RbLaIn2Cl6 (R3), +1.6% biaxial strain in the (10-10) plane by LDA → computed energy gap 3.32 eV
CoPS (Pmn2$_{1}$) by r2SCAN → reciprocal of the direction-averaged inverse hole effective mass 0.379 m₀
ordered Sn$_{0.25}$Si$_{0.75}$ (R3m), (0001) plane strained biaxially by +1.6% by B1WC → computed energy gap 0.94 eV
KRbMgZn$_{2}$Se$_{4}$ (Cm) by PBEsol → volume per atom 25.1 Å^3/atom